Computed values

When YLu2C [P6_3mc] is calculated with r²SCAN+D4, the ΔH_f is -0.35 eV/atom.
We ran r²SCAN+rVV10 on Sc2GeSe4 [Fd-3m] and found that its ΔH_f is -1.39 eV/atom.